Simulation summary

Cs2CuF5 (P4/mmm) by HSE06 hybrid DFT → calculated least direct gap 3.49 eV